Sn3Si2GeS12 in P1 by PBE (remark: doubtful) → mean electron effective mass 1.05 electron masses